We ran r2SCAN meta-GGA on a dilute La solute in Zr3N2 (space group R-3c) and found that its dissolution energy of lanthanum is 2.25 eV, its La solution enthalpy at saturation is 2.25 eV and its change in crystal volume on incorporating a single lanthanum impurity is 9.9 Å3.

When dilute-limit La incorporation in tantalum niobium carbide Ta5NbC4 (space group C2/m) is calculated with r2SCAN meta-GGA, the dissolution energy of lanthanum is 2.10 eV, the La solution enthalpy at saturation is 2.10 eV and the change in crystal volume on incorporating a single lanthanum impurity is 10.4 Å3.